DFT results

Calculations on MnRh₇ [#225] with BEEF-vdW (remark: doubtful: it includes the strain energy of another functional's geometry) yield a formation energy of -0.05 eV atom⁻¹.
With vdW-DF, we obtain for PtCu3 [Pm-3m] (-2% biaxial strain in the (110) plane) (remark: doubtful) an average Fermi velocity of 6.126 10⁵ m/s.
With r2SCAN50, we obtain for InGa7Te3Se5 [P3m1] (-1.5% biaxial strain in the (0001) plane) a calculated bandgap of 3.10 eV.
With GGA-PBEsol, we obtain for NaGaO₂ [#166] an electron band mass of 0.25 m_e.